DFT results

According to r2SCAN, Cs2Mg(H2P2O7)2·2H2O in P-1 has an electron m* at 22° relative to [111] of 0.50 m₀, an electron effective mass at 14° from c* of 0.51 m₀ and an electron m* at 19° relative to [1−10] of 0.53 m₀.
According to r²SCAN+rVV10, HgCl in I4/mmm has a mn* parallel to the (001) plane of 0.97 m₀ and an effective electron mass in the c direction of 0.35 m₀.
At the r²SCAN+rVV10 level, Br4O3Rb10 in I4/mmm shows a mn* parallel to the (001) plane of 0.38 m₀ and an effective electron mass in the c direction of 0.42 m₀.
According to r2SCAN, Ag2F2O in C2/m has an electron effective mass at 7° from the a axis of 2.3 m₀, an effective mass of electrons along the crystallographic b axis of 2.5 m₀ and an electron effective mass at 7° from c* of 6.2 m₀.
At the r2SCAN level, KRhO2 in P63/mmc shows a mn* parallel to the (001) plane of 1.4 m₀ and an effective electron mass in the c direction of 2.1 m₀.
According to r2SCAN, In2N4Sr3 in C2/c has an electron effective mass at 12° from the c axis of 0.18 m₀, an effective mass of electrons along the crystallographic b axis of 0.21 m₀ and a conduction-band effective mass 12° off the bc-plane normal of 0.23 m₀.
According to r²SCAN+rVV10, C8H8Br4 in P21/c has a conduction-band effective mass 12° off the bc-plane normal of 2.5 m₀, an effective mass of electrons along the crystallographic b axis of 10 m₀ and an electron effective mass at 12° from the c axis of 10 m₀.
At the r²SCAN+rVV10 level, Br6NaNpRb in P-31c shows a mn* parallel to the (001) plane of 36 m₀ and an effective electron mass in the c direction of 22 m₀.
According to r²SCAN+rVV10, Cl5LiNaPu in C2/c has an effective electron mass in the c direction of 6.0 m₀.
According to r²SCAN+U, F5O7V4 in P1 has a conduction-band effective mass 10° off the bc-plane normal of 6.7 m₀, an effective electron mass at 30° to the b* axis of 10 m₀ and a me* along [011] of 29 m₀.
At the r2SCAN level, AcN3Np in R-3c shows a mn* parallel to the (001) plane of 0.86 m₀ and an effective electron mass in the c direction of 0.96 m₀.
According to r²SCAN+rVV10, Br3LiNa2 in Immm has an effective mass of electrons along the crystallographic b axis of 0.34 m₀, an effective electron mass in the c direction of 0.34 m₀ and an electron effective mass along a of 0.35 m₀.
At the r2SCAN level, F9SrTl3Zn2 in P-3m1 shows a mn* parallel to the (001) plane of 0.52 m₀ and an effective electron mass in the c direction of 0.50 m₀.
According to r²SCAN+U, NbO4V in C2/c has a conduction-band effective mass 8° off the bc-plane normal of 1.8 m₀, an effective mass of electrons along the crystallographic b axis of 4.8 m₀ and an electron effective mass at 8° from the c axis of 7.1 m₀.
According to r²SCAN+U, farringtonite-type Co3O8P2 in P21/c has an effective mass of electrons along the crystallographic b axis of 12 m₀.
At the r²SCAN+rVV10 level, C6H5N3O in P21/c shows an electron effective mass at 8° from the a axis of 1.1 m₀, an electron effective mass at 8° from c* of 4.7 m₀ and an effective mass of electrons along the crystallographic b axis of 8.6 m₀.
At the r²SCAN+U level, Mn5OF11 in P1 shows an electron effective mass at 9° from the a axis of 1.7 m₀, an electron effective mass at 20° from the c axis of 6.7 m₀ and an effective electron mass at 22° to the b* axis of 8.6 m₀.
According to r²SCAN+rVV10, C6H8F5NS in P-1 has an effective electron mass in the c direction of 2.5 m₀ and a conduction-band effective mass 10° off the bc-plane normal of 10 m₀.
According to r2SCAN, EuPS3 in P21/c has a conduction-band effective mass 4° off the bc-plane normal of 0.62 m₀, an electron effective mass at 4° from the c axis of 1.9 m₀ and an effective mass of electrons along the crystallographic b axis of 3.2 m₀.
At the r2SCAN level, BaPr2ZnO5 in I4/mcm shows a mn* parallel to the (001) plane of 0.59 m₀ and an effective electron mass in the c direction of 1.8 m₀.
According to r2SCAN, Ca2O3Zn in Immm has an electron effective mass along a of 0.36 m₀, an effective mass of electrons along the crystallographic b axis of 0.41 m₀ and an effective electron mass in the c direction of 0.42 m₀.
According to r²SCAN+rVV10, C16H24Mn3N22O10 in P-1 has a conduction-band effective mass 3° off the bc-plane normal of 8.9 m₀ and an electron effective mass at 3° from the c axis of 20 m₀.
At the r²SCAN+rVV10 level, BaGeMgSe4 in P21/m shows an effective mass of electrons along the crystallographic b axis of 0.51 m₀, an electron m* at 4° relative to [101] of 0.52 m₀ and an electron m* at 20° relative to [10−1] of 2.6 m₀.
According to r2SCAN, Ca2EuO6Ru in Pc has an electron effective mass at 3° from the a axis of 9.7 m₀ and an electron effective mass at 3° from c* of 43 m₀.
At the r²SCAN+rVV10 level, Na3LiI4 in Cmmm shows an electron effective mass along a of 0.29 m₀, an effective mass of electrons along the crystallographic b axis of 0.30 m₀ and an effective electron mass in the c direction of 0.30 m₀.
At the r2SCAN level, CrFr2H6Na in P-3m1 shows a mn* parallel to the (001) plane of 1.1 m₀ and an effective electron mass in the c direction of 0.95 m₀.
According to r²SCAN+rVV10, C26H26Br2O2P2 in P-1 has an electron effective mass at 6° from the c axis of 2.7 m₀, an effective electron mass at 4° to the b* axis of 3.4 m₀ and an electron effective mass at 5° from the a axis of 20 m₀.
At the r2SCAN level, As2Ba3O5Pa2 in I4/mmm shows a mn* parallel to the (001) plane of 11 m₀.
At the r²SCAN+rVV10 level, BrF5Hg in C2/c shows an electron effective mass at 11° from the c axis of 0.57 m₀, a conduction-band effective mass 11° off the bc-plane normal of 2.5 m₀ and an effective mass of electrons along the crystallographic b axis of 5.9 m₀.
According to r²SCAN+rVV10, I2K4S in I4/mmm has a mn* parallel to the (001) plane of 0.39 m₀ and an effective electron mass in the c direction of 0.46 m₀.
According to r2SCAN, AcCuO4Sr in Cmcm has an electron effective mass along a of 1.5 m₀, an effective mass of electrons along the crystallographic b axis of 1.9 m₀ and an effective electron mass in the c direction of 3.4 m₀.
At the r2SCAN level, Ge2HgNpO8 in C2/m shows an effective mass of electrons along the crystallographic b axis of 6.6 m₀ and an electron effective mass along a of 10 m₀.